Computed values

Compound, Symmetry, Method, Density of states within about 0.4 eV of the Fermi level [states/eV per atom]
ordered Ba0.5Sr0.5Ru2GeAs0.5P0.5, "Amm2, no. 38", r2SCAN+SOC, 0.457